InP (indium(III) phosphide), P_In-Mg_In pair, charge -1, C1 symmetry, local vibrational mode: the 12th highest of 14 found about its light atoms, in a phonon gap by r2SCAN meta-GGA (remark: further local modes may be missing) -> angle between ⟨111⟩ and the displacement of the defect Mg atom 17 degrees